{"formula": "reaction Ti(N(CH3)2)3(Cp)* + H* → Ti(N(CH3)2)2(Cp)* + HN(CH3)2* on Si-terminated C54-TiSi2(111) precovered with 13.2 H per nm²", "case": "supercell area of 1.82 nm²", "xc": "rev-vdW-DF2", "remark": "the layer has a lower arrangement that the search missed; the barrier may be too high, as the path starts above the reactants' lowest state; the surface itself rearranges; the layer rearranges into a higher form than its reference, and a lower one may exist; the search may have missed a lower arrangement of the layer; may include a further rebuilding of the surface; the barrier may be too low, as DFT didn't follow the whole path; a lower path may have been missed; DFT didn't follow the whole path", "transition-state Ti–N bond length for the bond being broken [Å]": 2.11, "forming N-H bond distance at the TS [Å]": 1.60, "absolute value of the transition-state imaginary frequency, frozen slab [cm-1]": 871, "net charge on the adsorbate at the saddle point (Bader partitioning) [e]": 0.04, "zero-point energy correction to the forward activation energy [eV]": 0.01}